{"formula": "HfMoNi6", "sg": "Pmm2", "case": "(001)-oriented surface", "xc": "r2SCAN", "remark": "on the second side of (001), with the saddle 0.58 eV below the gas", "r2SCAN E_act for surface dissociation of H2 (gas-phase initial state) [eV]": 0}
{"formula": "C3Cr2Hf2", "sg": "C2/m", "case": "(001)-oriented surface", "xc": "r2SCAN+rVV10", "work function φ [eV]": 3.99}